Formula & Space group & System & Method & Remark & Result \\
\hline
zinc-blende silicon carbide & - & carbon-site copper, defect charge +3, off-center Cu resembling an interstitial next to a vacancy, scattering by free carriers excluded, 1e20 defects per cm³ & PBEsol (partly with r²SCAN force constants) + T-matrix and Boltzmann transport & the same calculation in r2SCAN missed its lab check on dopants that give free carriers; the defect's scattering is probably a little low; from a small supercell, whose images affect the defect strongly & average phonon-defect scattering rate at 2 THz 1.1 ns⁻¹; average phonon-defect scattering rate at 3 THz 20 ns⁻¹; average phonon-defect scattering rate at 4 THz 220 ns⁻¹; average phonon-defect scattering rate at 6 THz 140 ns⁻¹; average phonon-defect scattering rate at 8 THz 170 ns⁻¹; average phonon-defect scattering rate at 12 THz 140 ns⁻¹ \\
β-Ga2O3 & C2/m & vacancy on O's site, fourfold O site, charge +2, no free-carrier scattering, 1e20 defects/cm³ & r²SCAN + T-matrix and Boltzmann transport & this method missed its lab check on dopants that give free carriers; the defect's scattering is probably a little low; a lower structure may have been missed; this charge state may not be the stable one & average phonon-defect scattering rate at 1.5 THz 3.4 ns⁻¹; average phonon-defect scattering rate at 2 THz 13 ns⁻¹; average phonon-defect scattering rate at 3 THz 79 ns⁻¹; average phonon-defect scattering rate at 4 THz 85 ns⁻¹; average phonon-defect scattering rate at 6 THz 91 ns⁻¹ \\